DFT results

We ran r2SCAN on HSE06 geometries on P on Ge's site next to a vacancy of Si in zinc-blende SiGe [F-43m] (an ordered alloy, charge -2, spin 1/2, about Cs symmetry, nucleus: Si with 4 Ge at 2.40 to 2.44 Å, 4.44 Å from the atom with the most spin, mean of 2 alike) and found that its atomic spin population (Voronoi partitioning) is 0.013 electrons.
When interstitial O<sub>2</sub> in a-InGaZnO with In:Ga:Zn = 4:1:1 (at a site next to a void, relaxing in charge state 0 to triplet O<sub>2</sub> with one O–In bond of 2.49 Å and the other O not bonded to any metal) is calculated with hybrid DFT (HSE06) (remark: a learned potential made the glass; not checked against measurements, and a related check on crystals missed; one site in one model; includes a lasting rearrangement of the glass), the (−1/0) acceptor level below the conduction band is 0.63 eV and the (−2/−1) double acceptor level below the conduction band is 0.59 eV.
We ran DFT (r2SCAN) on 4H-SiC (P63mc) doped with antimony to 1.0×10²¹ cm⁻³ (2.08% of the silicon sites) (neutral dopant in a periodic supercell, hexagonal site with 4 C neighbors, undoped r2SCAN lattice parameters, 3m site symmetry, without SOC) (remark: the same calculation in HSE06 missed its lab check; another form is close in energy, and other methods may prefer it) and found that its optical effective mass of the undoped host in the rigid-band approximation at the same electron concentration is 0.430 mₑ and its unscreened Drude plasma frequency of the pure host with equivalent rigid-band electron doping is 1.80 eV.
When a surface W atom (bonded to 10 W, and to C of the adsorbate; level with the adsorbate-free surface's top heavy atom) beside intact adsorbed imidazole on bare W(110) (coverage 0.88 per nm²) is calculated with r2SCAN ΔSCF on r2SCAN+rVV10 geometries (remark: its lab check passed, but had no case like this), the W 4f7/2 core-level binding energy relative to E<sub>F</sub> (calibrated against one experimental peak) is 31.14 eV, the tungsten 4f7/2 core-electron binding energy shift (ΔCEBE) from the same level in the substrate is -0.25 eV, the initial-state contribution to the substrate-referenced tungsten 4f7/2 binding-energy shift is -0.12 eV and the final-state contribution to the W 4f7/2 core-level shift relative to the substrate peak is -0.13 eV.
When Mn incorporated on the Ni sublattice (Mn<sub>Ni</sub>) in NiSi [Pnma, orthorhombic] is calculated with DFT (r2SCAN), the Mn Bader charge is 0.05 e, the magnetic moment on the Mn atom is 1.49 μ_B, the defect relaxation volume is 1.3 Å³, the minimum Mn-Si distance is 2.25 Å and the minimum Mn-Ni distance is 2.66 Å.
We ran transition-state theory on CCSD(T)//PBE0-D3(BJ) on the gas-phase reaction Ge(NEtMe)2 → Ge(NHMe)(NEtMe) + C2H4 (remark: not checked against measurements) and found that its decadic logarithm of k∞ in s⁻¹ at a temperature of 200 °C is -17.7, its decadic logarithm of k∞ in s⁻¹ at a temperature of 300 °C is -12.2 and its decadic logarithm of k∞ in s⁻¹ at a temperature of 400 °C is -8.4.
We ran ωB97M-V/SMD//B3LYP-D4 on the aqueous cleavage of the Si-Si bond of Si(SiH3)2(OH)-SiH3 (a cluster model of silicon) by F⁻ with NH4⁺ (3 further explicit waters, etchant at 1 mol/L, its parts already together, associative path) (remark: this method missed its lab check) and found that its Δ‡G at 25 °C (greatest increase from the reactants or any preceding local minimum) is 63.7 kJ/mol and its log10 of the per-bond transition state theory rate in s⁻¹ at 25 °C with 1 M preformed etchant complex is 1.6.
We ran ωB97M-V//ωB97X-D3(BJ) on the gas-phase dissociation WF5(OEt) → WF5 + OEt (remark: not checked against measurements; a structure keeps a stray imaginary mode) and found that its dissociation energy at 0 K is 3.72 eV.
We ran DFT (r2SCAN) on an O atom (bonded to 1 In and 2 Ga; 3.13 Å from the defect) at interstitial H (charge -1; as H on metal; nearest metals Ga at 1.6 Å, Zn at 2.1 Å, Ga at 2.7 Å, Ga at 3.1 Å and Ga at 3.2 Å) in amorphous mixed oxide of indium, gallium and zinc in the atomic proportions 1:2:1 (remark: such values missed their lab check; a learned potential made the glass; usually not the lowest form at this charge; includes a lasting rearrangement of the glass) and found that its ¹⁷O QCC (C_Q) is 4.75 MHz and its EFG asymmetry parameter η is 0.16.
We ran DFT (r2SCAN) on LiBaGe2 [Pnma] (axes b < a < c) and found that its length of lattice vector a is 7.426 Å, its unit cell dimension b is 4.647 Å and its lattice parameter c is 11.910 Å.
When a C atom (bonded to 3 H and C; one of 2 alike) of intact adsorbed AlMe2(OiPr) on hydroxylated monoclinic HfO<sub>2</sub>(-111) surface (2.3 terminal OH/nm², 2.3 bridging OH/nm²) (at a coverage of 0.76/nm²) is calculated with PBEsol ΔSCF on r2SCAN+rVV10 geometries (remark: not checked against measurements), the C 1s core-level shift (CLS) referenced to the C atom with 3 H and one C as neighbors in an isolated AlMe2(OiPr) molecule is -0.97 eV.
When the gas-phase reaction Al(C2H5)2(EtCp) → Al(C2H5)2 + EtCp is calculated with a collision-limit estimate on PBE0-D3(BJ) with Lindemann falloff (remark: not checked against measurements), the decadic logarithm of the maximum rate coefficient in s⁻¹ at 300 °C in 100 Pa of N<sub>2</sub> is -8.4.